formula	space group	system	method	relative volume variation [%]
VZnGa	P63/mmc	at 1.5 GPa	DFT-PBEsol	-1.058